Simulation summary

non-crystalline Zr25.9Pb11.1O63 by r²SCAN+rVV10 (remark: a learned potential made the glass) → mean Born charge (O) -2.65 e, mean Born charge (Pb) 3.14 e, mean Born charge (Zr) 5.09 e
non-crystalline AsSe (atomic ratio As:Se = 13:87) by r²SCAN+rVV10 (remark: a learned potential made the glass) → mean Born charge (As) 1.61 e, mean Born charge (Se) -0.24 e
amorphous Y39Hf38La23 oxynitride with 45% N by r²SCAN+rVV10 (remark: a learned potential made the glass) → mean Born charge (Hf) 4.28 e, mean Born charge (La) 4.11 e, mean Born charge (N) -3.21 e, mean Born charge (O) -2.67 e, mean Born charge (Y) 3.69 e
non-crystalline Zr21.3Hf12O66.7 by r²SCAN+rVV10 (remark: a learned potential made the glass) → mean Born charge (Hf) 5.07 e, mean Born charge (O) -2.55 e, mean Born charge (Zr) 5.13 e